DFT results

r²SCAN on HSE06 geometries gives the $\mathrm{Al_{Ga}}$–$\mathrm{Zn_{Ga}}$ center in β-Ga$_{2}$O$_{3}$ (C2/m, monoclinic) (charge +1, spin 1, on the Ga site with 4 O at a mean 1.84 Å and the Ga site with 6 O at a mean 2.00 Å, about C1 symmetry, nucleus: Ga with 4 O at 1.81 to 1.91 Å, 4.82 Å from the atom with the most spin) a C$_{Q}$(⁶⁹Ga) of 27.4 MHz and a Voronoi spin population of the atom of -0.006 electrons.